Computed values

Task: estimate the RPBE result for a single Mo adatom on Cu(100) with Ir in a quarter of its top layer (remark: the same calculation in r2SCAN+rVV10 missed its lab check on metal adatoms; the adatom is metastable, as it's lower once it enters or rearranges the surface; functionals disagree on its spin; the added element's arrangement is assumed).
Answer: E_ads (vs. isolated atom, negative = bound) -3.406 eV